Compound  Symmetry  Case  Theory  Calculated Eg^dir [eV]
La2HfZrO7  Cm, monoclinic  at 5 GPa  DFT (r2SCAN)  3.499
Sc2InAlN4  P4mm, tetragonal  -  DFT (r2SCAN)  0.815
CdSnPAs  I212121, orthorhombic  +2% biaxial strain in the (100) plane  DFT (r2SCAN)  0.208
Ba3BeN2O  P4/mmm, tetragonal  -  hybrid DFT (HSE06)  1.508